Calculated properties

With r2SCAN+D3(BJ), we obtain for WSSe (P3m1, no. 156) (+1.5% biaxial strain in the (0001) plane, other dimensions held) a CBM effective mass of 0.40 m_0. Calculations on Hf$_{4}$SnS$_{3}$Se$_{7}$ (P3m1, no. 156) with BEEF-vdW (remark: doubtful: the gap is so narrow that the bands may be inverted) yield a CBM effective mass of 0.51 m_0. With r2SCAN+D3(BJ), we obtain for ScHSSe (Cmc2$_{1}$, no. 36) (+1% biaxial strain in the (010) plane) a CBM effective mass of 1.02 m_0. Calculations on GeIn$_{2}$S$_{4}$ (C2/m, no. 12) with PBEsol yield a CBM effective mass of 0.22 m_0. Calculations on 21R-SiC (+4.5% shear strain between [1-100] and [0001]) with PBEsol yield a CBM effective mass of 0.45 m_0. Measurements on unstrained SiC (phase not stated) find an electron mass of 0.6 m_e (mean value). With r2SCAN, we obtain for BaZrSnO$_{5}$ (C2/c, no. 15) a CBM effective mass of 0.46 m_0. Calculations on spinel Mg$_{2}$GeO$_{4}$ (at 7.5 GPa) with r2SCAN yield a CBM effective mass of 0.36 m_0. Calculations on Ti$_{3}$Pt$_{2}$NiSi$_{3}$ (Cc, no. 9) with SCAN+rVV10 (remark: doubtful) yield a CBM effective mass of 1.46 m_0. With rVV10, we obtain for MgCd$_{2}$Cl$_{6}$ (C2/m, no. 12) a CBM effective mass of 0.38 m_0. Calculations on SrCu$_{2}$S$_{2}$ (I4/mmm, no. 139) with r2SCAN yield a CBM effective mass of 0.35 m_0. Calculations on CsRbLi2SSe (Amm2) with BLYP+D3 yield a CBM effective mass of 0.35 m_0. With r2SCAN+rVV10, we obtain for C$_{5}$H$_{13}$O$_{3}$P (P2$_{1}$/c, no. 14) (at 2 GPa) a CBM effective mass of 0.74 m_0.